DFT results

When a (101) slab of tetragonal Co2CsS2 (#139) (film thickness 10.7 Å) is calculated with DFT-r2SCAN, the γ_surf is 0.49 J m⁻².

When the (11-20) surface of FeCo3 (R-3m) (3.7 Å film) is calculated with MEAM (force field), the γ_surf is 2.21 J m⁻².

We ran MACE-MPA-0 (machine-learned potential) on a (010) slab of monoclinic RuTaTi4 (#12) (film thickness 11.1 Å) and found that its γ_surf is 1.91 J m⁻².

When the (11-20) surface of ScZrCu4Ga2 (P-6m2) (8.3 Å film) is calculated with DFT-HSE06 (remark: doubtful: it includes the strain energy of another functional's geometry), the γ_surf is 1.78 J m⁻².